Calculated properties

HSE06 hybrid DFT gives cobalt replacing iridium in Ti₆IrPd in Pm3̄ (sublattice concentration 1/4) a substitution energy E_sub of 2.91 eV.

HSE06 hybrid DFT gives zirconium replacing scandium in Lu₂ScAlO₆ in C2/m (sublattice concentration 1/4) a substitution energy E_sub of 2.53 eV.

TM predicts that cesium replacing barium in BaYMnS₄ in P2₁/m (sublattice concentration 1/4) (remark: doubtful: it includes the strain energy of another functional's geometry) has a substitution energy E_sub of 2.62 eV.

r2SCAN+rVV10 predicts that Te substituting for S (site 1 of 2) in GaPO2S2 in P1 (1 in 12) has a substitution energy E_sub of 1.32 eV.

PET-OMat-S (machine-learned potential) gives tungsten replacing scandium in CrB-type scandium monosilicide (sublattice concentration 1/14) a substitution energy E_sub of 2.00 eV.

MACE-MPA-0 (machine-learned potential) gives Zn substituting for Ag (6-fold site) in AgTeO3 in P21/m (1 in 8) a substitution energy E_sub of -1.52 eV.

PET-OMat-S (machine-learned potential) gives carbon replacing nitrogen (site 1 of 3) in HfNb₂N₃ in P6̄m2 (sublattice concentration 1/24) a substitution energy E_sub of 1.28 eV.

DFT (PBEsol) gives gallium replacing molybdenum in A15 Mo₃Sn (sublattice concentration 1/24) a substitution energy E_sub of 1.03 eV.

r2SCAN meta-GGA predicts that As substituting for Te (4-fold site) in Cd3Hg3Se2Te4 in P1 (1 in 8) has a substitution energy E_sub of 1.22 eV.

r2SCAN+D3(BJ)-ATM gives W substituting for Hf in Hf2ZrTiN4 in R-3m (1 in 8) a substitution energy E_sub of 3.84 eV.

DFT (PBEsol) predicts that germanium replacing antimony (site 3 of 3) in InGa₄As₂Sb₃ in R3m (sublattice concentration 1/9) (remark: doubtful: it relaxed to a cell whose proportions differ from the given one's by over 8%) has a substitution energy E_sub of 0.49 eV.

vdW-DF-cx gives tellurium replacing bromine in Cs₂PdI₂Br₄ in I4/mmm (sublattice concentration 1/16) (remark: doubtful: it includes the strain energy of another functional's geometry) a substitution energy E_sub of 1.60 eV.

DFT (PBEsol) predicts that phosphorus replacing germanium (next to 2 Ge and 2 Si) in Sn₃Ge₄Si₅ in Pm (sublattice concentration 1/8) has a substitution energy E_sub of 0.42 eV.

HSE06 hybrid DFT predicts that aluminum replacing mercury (site 2 of 2) in MgCd₃Hg₂Te₆ in C2 (sublattice concentration 1/6) (remark: doubtful) has a substitution energy E_sub of 0.34 eV.

DFT (PBEsol) gives sulfur replacing tellurium in Hf₅Te₄ in I4/m (sublattice concentration 1/12) a substitution energy E_sub of -0.95 eV.

vdW-DF-cx predicts that gallium replacing indium in Cu₂In in Fd3̄m (sublattice concentration 1/8) (remark: doubtful: it includes the strain energy of another functional's geometry) has a substitution energy E_sub of 0.13 eV.

r2SCAN+rVV10 predicts that silicon replacing arsenic (site 1 of 5) in In₄Al₃P₂As₅ in Cm (sublattice concentration 1/15) has a substitution energy E_sub of 2.14 eV.

DFT (PBEsol) gives platinum replacing silicon in alpha-iron disilicide (sublattice concentration 1/16) a substitution energy E_sub of 0.33 eV.

r2SCAN+SOC predicts that iodine replacing sulfur (site 2 of 2) in Y₄CSeS₂ in P2/m (sublattice concentration 1/8) (remark: doubtful: it includes the strain energy of another functional's geometry) has a substitution energy E_sub of 2.19 eV.

OFR2 gives scandium replacing zirconium (8-fold site) in Zr₅NiSb₃ in P6₃/mcm (sublattice concentration 1/20) (remark: doubtful: it includes the strain energy of another functional's geometry) a substitution energy E_sub of -0.03 eV.

rVV10 gives Cl substituting for Te (site 1 of 4) in ZrSeTe in Cm (1 in 12) a substitution energy E_sub of -1.55 eV.

DFT (PBEsol) gives iron replacing manganese in MnAg₃Se₄ in I4̄2m (sublattice concentration 1/4) a substitution energy E_sub of 0.40 eV.

r2SCAN+SOC gives zirconium replacing tantalum in TaAu₅ in Amm2 (sublattice concentration 1/6) (remark: doubtful: it includes the strain energy of another functional's geometry) a substitution energy E_sub of -1.47 eV.

rMS-RPBEl gives N substituting for B in Ta5GaB2 in Fmmm (1 in 8) (remark: doubtful: it includes the strain energy of another functional's geometry) a substitution energy E_sub of 1.05 eV.

HSE06 hybrid DFT gives strontium replacing potassium in KNaRu₂O₆ in C2/c (sublattice concentration 1/4) (remark: not the ground state) a substitution energy E_sub of -2.04 eV.

HSE06 hybrid DFT gives fluorine replacing sulfur in Cu₃AsS₄ in P4̄3m (sublattice concentration 1/16) a substitution energy E_sub of -1.85 eV.

PET-OMat-S (machine-learned potential) gives arsenic replacing selenium (site 2 of 2) in ZnIn₂S₂Se₂ in P1 (sublattice concentration 1/10) a substitution energy E_sub of 1.68 eV.

DFT-LDA gives chlorine replacing sulfur (site 2 of 4) in SnBi₄S₇ in P3̄m1 (sublattice concentration 1/21) (remark: doubtful: it includes the strain energy of another functional's geometry) a substitution energy E_sub of -0.39 eV.

rev-vdW-DF2 gives gold replacing silicon in CdI2-type silicon disulfide (sublattice concentration 1/9) a substitution energy E_sub of 2.50 eV.

r2SCAN meta-GGA gives zinc replacing gallium in a sheet of BiSb₂GaSe₆ (sublattice concentration 1/4) (remark: doubtful: it includes the strain energy of another functional's geometry) a substitution energy E_sub of 0.23 eV.

r2SCAN-L gives silver replacing molybdenum in TiWMo₂Si₈ in P4/mmm (sublattice concentration 1/8) (remark: doubtful: it includes the strain energy of another functional's geometry) a substitution energy E_sub of 4.12 eV.

TM gives Cl substituting for Se (site 1 of 2) in Cu3PSSe3 in Cm (1 in 12) (remark: doubtful: it includes the strain energy of another functional's geometry) a substitution energy E_sub of -0.30 eV.